{"compound": "Ru2Pt5AgAl7", "space_group": "Cm", "system": "neutral missing Pt atom (v_Pt) (site 5 of 5), 45-site supercell", "method": "r²SCAN", "density of states within about 0.4 eV of the Fermi energy [states/eV per atom]": 0.448}
{"compound": "W2Mo3AlN6", "space_group": "P3m1", "system": "neutral W vacancy (site 2 of 2), 48-atom cell", "method": "r²SCAN", "density of states within about 0.4 eV of the Fermi energy [states/eV per atom]": 0.497}
{"compound": "BaRuIn3", "space_group": "Pm-3m", "method": "HSE12s", "density of states within about 0.4 eV of the Fermi energy [states/eV per atom]": 0.477}
{"compound": "In3SbSe2", "space_group": "I4/mmm", "system": "neutral In-on-Sb antisite defect (In_Sb), 30-site supercell", "method": "LDA", "density of states within about 0.4 eV of the Fermi energy [states/eV per atom]": 0.330}
{"compound": "Ti4WC4N", "space_group": "R-3m", "system": "neutral N-on-C antisite defect (N_C) (next to 3 Ti and 3 W), 40-site supercell", "method": "PBEsol", "density of states within about 0.4 eV of the Fermi energy [states/eV per atom]": 0.284}
{"compound": "Sn2Si4C3Ge3", "space_group": "P1", "system": "neutral Sn-on-Ge antisite defect (Sn_Ge) (next to 3 Si and 1 Sn), 24-site supercell", "method": "HSEsol", "density of states within about 0.4 eV of the Fermi energy [states/eV per atom]": 0.165}
{"compound": "Ti4SnBiN2", "space_group": "P-6m2", "system": "neutral missing Ti atom (v_Ti) (site 1 of 2), 32-site supercell", "method": "MVS", "density of states within about 0.4 eV of the Fermi energy [states/eV per atom]": 0.601}
{"compound": "Y2Pt", "space_group": "Pnma", "system": "(001) slab, thickness t = 4.4 Å", "method": "r²SCAN+D3(BJ)-ATM", "density of states within about 0.4 eV of the Fermi energy [states/eV per atom]": 0.733}
{"compound": "C15 TiCo2", "system": "Ga at the Ti position (Ga_Ti), substituted fraction x = 1/8", "method": "r²SCAN", "density of states within about 0.4 eV of the Fermi energy [states/eV per atom]": 1.327}
{"compound": "Ba2MgZn3Si4", "space_group": "P-4m2", "system": "Ga at the Zn position (Ga_Zn) (4-fold site), substituted fraction x = 1/12", "method": "r²SCAN+SOC", "density of states within about 0.4 eV of the Fermi energy [states/eV per atom]": 0.215}
{"compound": "Ti4AuZnC2", "space_group": "P-6m2", "method": "r²SCAN+SOC", "density of states within about 0.4 eV of the Fermi energy [states/eV per atom]": 0.626}
{"compound": "Sr2CaLaIr", "space_group": "P4/mmm", "system": "Ni at the Ir position (Ni_Ir), substituted fraction x = 1/6", "method": "PBEsol", "density of states within about 0.4 eV of the Fermi energy [states/eV per atom]": 0.803}
{"compound": "AuCu", "space_group": "Pmma", "system": "Ga at the Au position (Ga_Au), substituted fraction x = 1/16", "method": "SG4", "density of states within about 0.4 eV of the Fermi energy [states/eV per atom]": 0.301}
{"compound": "Ca2Pd2Si", "space_group": "Fdd2", "method": "r²SCAN", "density of states within about 0.4 eV of the Fermi energy [states/eV per atom]": 0.373}
{"compound": "HfIrCu4", "space_group": "F-43m", "method": "r²SCAN+SOC", "density of states within about 0.4 eV of the Fermi energy [states/eV per atom]": 0.593}
{"compound": "La2AsTe", "space_group": "P4/mmm", "system": "neutral As-on-Te antisite, 32-atom cell", "method": "HSE06", "density of states within about 0.4 eV of the Fermi energy [states/eV per atom]": 0.317}
{"compound": "RhNi", "space_group": "I41/amd", "system": "neutral missing Rh atom (v_Rh), 36-site supercell", "method": "r²SCAN", "density of states within about 0.4 eV of the Fermi energy [states/eV per atom]": 1.615}
{"compound": "Sr4MgZn3", "space_group": "Pmm2", "method": "HSE06", "density of states within about 0.4 eV of the Fermi energy [states/eV per atom]": 0.763}
{"compound": "La3Cu4Al4", "space_group": "I-43m", "method": "PBEsol", "density of states within about 0.4 eV of the Fermi energy [states/eV per atom]": 0.482}
{"compound": "Cr2Ir", "space_group": "Fd-3m", "system": "Sb at the Cr position (Sb_Cr), substituted fraction x = 1/16", "method": "r²SCAN", "density of states within about 0.4 eV of the Fermi energy [states/eV per atom]": 0.811}
{"compound": "W2NiB2", "space_group": "Immm", "system": "Al at the B position (Al_B), substituted fraction x = 1/14", "method": "HSE06", "density of states within about 0.4 eV of the Fermi energy [states/eV per atom]": 0.232}
{"compound": "Sr2CaCu2", "space_group": "P4/mbm", "system": "neutral missing Cu atom (v_Cu), 30-site supercell", "method": "r²SCAN", "density of states within about 0.4 eV of the Fermi energy [states/eV per atom]": 0.662}
{"compound": "Nb6Mo5Ge", "space_group": "C2/m", "system": "Ta at the Mo position (Ta_Mo) (site 3 of 3), substituted fraction x = 1/10", "method": "r²SCAN+rVV10+SOC", "density of states within about 0.4 eV of the Fermi energy [states/eV per atom]": 0.620}
{"compound": "Zr2InAl", "space_group": "I-4m2", "system": "Cd substituting for In, 11.1% Cd", "method": "MN15-L", "density of states within about 0.4 eV of the Fermi energy [states/eV per atom]": 0.629}
{"compound": "NbMoS3Se", "space_group": "P1", "method": "r²SCAN+D3(BJ)", "density of states within about 0.4 eV of the Fermi energy [states/eV per atom]": 0.527}
{"compound": "ZrTi6Sn4", "space_group": "C2/m", "system": "Al substituting for Sn (12-fold site), 1 in 12", "method": "PBEsol", "density of states within about 0.4 eV of the Fermi energy [states/eV per atom]": 1.067}
{"compound": "LaNi2Al3", "space_group": "P6/mmm", "system": "neutral Ni vacancy, 54-atom cell", "method": "LDA", "density of states within about 0.4 eV of the Fermi energy [states/eV per atom]": 0.627}
{"compound": "HfZrSbAs", "space_group": "P-3m1", "system": "neutral Sb interstitial, 32-atom cell", "method": "r²SCAN", "density of states within about 0.4 eV of the Fermi energy [states/eV per atom]": 0.381}
{"compound": "Sc3ZrSn2N2", "space_group": "P3m1", "method": "HSE06", "density of states within about 0.4 eV of the Fermi energy [states/eV per atom]": 0.318}
{"compound": "Fe4GaAl5", "space_group": "P4/mmm", "system": "Li at the Ga position (Li_Ga), substituted fraction x = 1/4", "method": "r²SCAN", "remark": "doubtful", "density of states within about 0.4 eV of the Fermi energy [states/eV per atom]": 0.450, "electron spin polarization in an energy window around EF [%]": -30.82, "net μ_spin per cell [μ_B]": 10.98, "maximum local spin moment [μ_B]": 2.518}
{"compound": "blue gold (AuIn2)", "system": "Ru at the In position (Ru_In), doped with 6.25% ruthenium", "method": "optB88-vdW", "density of states within about 0.4 eV of the Fermi energy [states/eV per atom]": 0.460}
{"compound": "ScCoPdAl", "space_group": "F-43m", "method": "PBEsol", "density of states within about 0.4 eV of the Fermi energy [states/eV per atom]": 0.593, "electron spin polarization in an energy window around EF [%]": 2.85, "maximum local spin moment [μ_B]": 0.622}